Simulation summary

Formula; System; Theory; Remark; Result
Al(OH)2(H2O)-AsH2 + H2O2 reaction in water (Al–As bond oxidation, cluster model of AlAs); 1 M etchant, +3 explicit H2O, multi-step oxidation; ωB97M-V/SMD//B3LYP-D4; "this method missed its lab check; includes the metal's uptake of water; the metal may hold too few waters"; "ΔE_elec of the reactant complex vs. separated reactants -73.9 kJ mol⁻¹; electronic energy of TS1 (Al–O bond formation) relative to the isolated reactants -51.9 kJ mol⁻¹; electronic energy of the first intermediate (bond intact, new non-water ligand on the metal) relative to the separated reactants -61.7 kJ mol⁻¹; relative electronic energy of TS2 (2 H transfers, separated reactants as zero) -34.2 kJ mol⁻¹; E_el(INT2) − E_el(separated reactants) with the bond intact and a new non-H2O ligand on the metal -59.3 kJ mol⁻¹; electronic energy of the third transition state relative to the separated reactants (As-O forms, Al-As breaks, O-O breaks and H transfer) -14.8 kJ/mol"
the aqueous cleavage of the Si-O bond of Si(C(CH3)3)(CH3)2-OSiH3 (a cluster model of a silylated oxide or low-k film) by HF with H3O⁺; 3 further explicit waters, etchant at 1 mol/L, its parts already together, direct path with no adduct; ωB97M-V/SMD//B3LYP-D4; this method missed its lab check; "ΔE_elec of the reactant complex vs. separated reactants -36.9 kJ mol⁻¹; apparent electronic barrier ΔE‡ from the separated reactants, Si-F forms, Si-O breaks and 3 H transfers 32.7 kJ mol⁻¹; E_el(product complex) − E_el(separated reactants) -51.0 kJ mol⁻¹"
H3O⁺-assisted cleavage of the Si–O bond by HF in water for the Si(OH)3-OSi(OH)2F cluster model of SiO2; 1 M pre-complexed etchant, +3 explicit H2O, associative route; ωB97M-V/SMD//B3LYP-D4; this method missed its lab check; "ΔE_elec of the reactant complex vs. separated reactants -63.8 kJ mol⁻¹; electronic energy of TS1 (Si–F bond formation and 2 H transfers) relative to the separated reactants -28.2 kJ mol⁻¹; ΔE_el (separated reactants → INT1 adduct) -68.4 kJ mol⁻¹; ΔE_elec of the H-transfer transition state TS2 vs. separated reactants -27.8 kJ mol⁻¹; electronic energy of the addition intermediate Int2 relative to the separated-reactant asymptote -31.9 kJ mol⁻¹; TS3 electronic energy referenced to the free reactants (Si-O bond-breaking and H-transfer step) -30.7 kJ mol⁻¹"
H3PO4-mediated Si–O bond scission in the SiO2 model cluster SiF3-OSi(OH)3 in water; no added explicit waters, c(etchant) = 1 mol dm⁻³, via an associative pathway; ωB97M-V/SMD//B3LYP-D4; this method missed its lab check; "ΔE_elec of the reactant complex vs. separated reactants -48.9 kJ mol⁻¹; electronic energy of TS1 (Si–O bond formation) relative to the isolated reactants -44.8 kJ mol⁻¹; ΔE_el (separated reactants → INT1 adduct) -50.2 kJ mol⁻¹; ΔE_elec of the H-transfer transition state TS2 vs. separated reactants -3.3 kJ mol⁻¹; electronic energy of the addition intermediate Int2 relative to the separated-reactant asymptote -12.3 kJ mol⁻¹; electronic energy change from the separated reactants to transition state 3 (Si-O bond dissociation) -6.0 kJ mol⁻¹"